compound & symmetry & case & theory & result \\
\hline
Li2MgBi & P4/mmm & - & GGA-PBE & stiffness matrix element C33 55.47 GPa; stiffness matrix element C44 21.41 GPa; νH 0.180; polycrystalline longitudinal sound velocity 3.665 km/s; speed of sound (shear waves, polycrystal) 2.289 km/s; Debye characteristic temperature from elastic data 270.9 K \\
ordered In0.5Ga0.5Se & C2/m & freestanding sheet, 1-layer & HSE06@PBE & computed Eg^dir 2.165 eV \\